Calculated properties

According to r²SCAN, the chromium tin tantalum oxide CrSn<sub>2</sub>TaO<sub>6</sub> (R3, rhombohedral) has a heat of formation of -2.2 eV/atom.
At the r²SCAN level, intermetallic Mn<sub>2</sub>Ir (P4/mmm, tetragonal) shows a heat of formation of -0.4 eV/atom.
According to r²SCAN, cesium auride (C2/c, monoclinic) has a heat of formation of -0.3 eV/atom.
According to r2SCAN+rVV10, CoK<sub>5</sub>O<sub>2</sub>Te (P4/mmm, tetragonal) has a heat of formation of -1.3 eV/atom.
According to PBE, B2 CoFe (Pm-3m, cubic) has a heat of formation of -0.1 eV/atom.
According to r2SCAN+U, GaMoO(AsO4)2 (P4cc) has a heat of formation of -1.7 eV/atom.
According to r2SCAN+U+rVV10, nickel(III) hydroxide (P1, triclinic) has a heat of formation of -1.0 eV/atom. Experimentally, Ni(OH)3 (phase not stated) has a formation enthalpy of -678.8 kJ/mol (298 K).
At the r²SCAN level, BCr<sub>3</sub>P<sub>2</sub>Ti<sub>3</sub> (P-62m, hexagonal) shows a heat of formation of -0.8 eV/atom.
According to r2SCAN+rVV10, the cesium iron oxide Cs<sub>6</sub>Fe<sub>4</sub>O<sub>9</sub> (P1, triclinic) has a heat of formation of -1.7 eV/atom.
At the r²SCAN level, intermetallic YSn (Pnma, orthorhombic) shows a heat of formation of -0.8 eV/atom.
According to PBE, the cesium titanium antimonide CsTi<sub>3</sub>Sb<sub>5</sub> (P6/mmm, hexagonal) has a heat of formation of -0.5 eV/atom.
According to r2SCAN+rVV10, InGaS2 (P63mc) has a heat of formation of -0.7 eV/atom.
At the PBE level, the barium nickel silicide Ba<sub>2</sub>NiSi<sub>3</sub> (P-62m, hexagonal) shows a heat of formation of -0.4 eV/atom.
At the r²SCAN level, KLaTiO4 (P4/nmm) shows a heat of formation of -3.3 eV/atom.
According to r2SCAN+rVV10, CoFeH<sub>4</sub>O<sub>4</sub> (C2/m, monoclinic) has a heat of formation of -1.1 eV/atom.
At the r²SCAN level, the cesium copper oxide Cs<sub>2</sub>CuO<sub>2</sub> (Ibam, orthorhombic) shows a heat of formation of -1.0 eV/atom.
According to r2SCAN+U, the manganese tungsten chloride MnWCl<sub>5</sub> (P-6, hexagonal) has a heat of formation of -1.2 eV/atom.
At the r2SCAN+U level, the lanthanum iron oxide La<sub>2</sub>FeO<sub>5</sub> (Cmc2<sub>1</sub>, orthorhombic) shows a heat of formation of -2.9 eV/atom.
At the r²SCAN level, RbOH·2H2O (I4mm) shows a heat of formation of -1.2 eV/atom. Experimentally, RbOH(H2O)2 (phase not stated) has a formation enthalpy of -250.8 kcal/mol (298 K).
At the LDA level, the sodium palladium antimonide Na<sub>2</sub>PdSb<sub>2</sub> (Cmcm, orthorhombic) shows a heat of formation of -0.4 eV/atom.
At the r²SCAN level, PaN2 (C2/m) shows a heat of formation of -1.7 eV/atom.
According to r²SCAN, K<sub>2</sub>NaS<sub>3</sub>Sb (Cc, monoclinic) has a heat of formation of -1.1 eV/atom.
At the r²SCAN level, intermetallic HfGa<sub>2</sub> (I4<sub>1</sub>/amd, tetragonal) shows a heat of formation of -0.5 eV/atom.
According to r2SCAN+U, Cs2CdMnCl6 (P4/mmm) has a heat of formation of -1.9 eV/atom.